Computed values

formula; space group; case; method; result
CoRhTa4; P4/mcc; -; HSE06; density of states within about 0.4 eV of the Fermi level 0.616 states/eV per atom
Ag2SnGeTe4; Fmm2; -; r2SCAN+SOC; density of states within about 0.4 eV of the Fermi level 0.157 states/eV per atom
Sn2RhCa; P21/m; -; PBEsol; density of states within about 0.4 eV of the Fermi level 0.399 states/eV per atom
Y2PTe; R3m; S substituting for P, 14.3% S; PBEsol; density of states within about 0.4 eV of the Fermi level 0.422 states/eV per atom
Sn7Nb10; P-31m; Cd(Sn) (6-fold site), site fraction 1/14; WC; density of states within about 0.4 eV of the Fermi level 0.615 states/eV per atom
Al2Ti8C3N3; P-3m1; -; mBEEF; density of states within about 0.4 eV of the Fermi level 0.311 states/eV per atom
Nb2MnIn; P4/mmm; -; PBEsol; density of states within about 0.4 eV of the Fermi level 0.742 states/eV per atom
La8As3PSe4; R-3m; Cl(Se) (site 1 of 2), site fraction 1/8; PBEsol; density of states within about 0.4 eV of the Fermi level 0.448 states/eV per atom
VZr3Te8; R-3m; -; LDA (VWN); "density of states within about 0.4 eV of the Fermi level 0.529 states/eV per atom; spin polarisation near the Fermi level 38.20 %; largest spin moment on one atom 1.492 μB"
Cr2B; I4/mcm; Cu(Cr), site fraction 1/16; r2SCAN; density of states within about 0.4 eV of the Fermi level 0.708 states/eV per atom
RhWNb6; Pm-3; neutral Rh(Nb), 32-atom simulation cell; PBEsol; density of states within about 0.4 eV of the Fermi level 0.976 states/eV per atom
TaNbW6; P4/mmm; -; r2SCAN+SOC; density of states within about 0.4 eV of the Fermi level 0.376 states/eV per atom
beta1-Cu3Al; Fm-3m; Zn substituting for Cu (next to 8 Cu), 16.7% Zn; r2SCAN; density of states within about 0.4 eV of the Fermi level 0.212 states/eV per atom
W2V2CN3; Fmm2; -; OFR2; density of states within about 0.4 eV of the Fermi level 0.306 states/eV per atom
Fr2WF6; Fm-3m; Sb substituting for W, 1 in 4; M11-L; density of states within about 0.4 eV of the Fermi level 0.460 states/eV per atom
Hf12In3Ga; P4/mmm; -; r2SCAN; density of states within about 0.4 eV of the Fermi level 0.783 states/eV per atom